Simulation summary

LDA gives zinc-blende MgSe a volume of 25.3 Å³/atom.

MACE-MPA-0+D3(BJ) (machine-learned potential) predicts that Au2Rb2S4Th [No. 12] has a volume of 25.6 Å³/atom.